{"compound": "BaPdO3", "space_group": "P6_3mc, #186", "method": "MACE-MPA-0 (machine-learned potential)", "mean atomic volume [Å^3/atom]": 15.9}